DFT results

compound & symmetry & case & theory & result \\
\hline
monoclinic SbAs$_3$Te$_6$ & P2$_1$/m, no. 11 & - & DFT-HSE06 & calculated band gap 0.7 eV \\
orthorhombic Ga$_2$CoHf & Cmcm, no. 63 & +1% isotropic strain within the (100) plane & PET-OMat-S (machine-learned potential) & energy relative to the unstrained cell 1.572 meV/atom; mean in-plane stress, positive in tension 1.652 GPa \\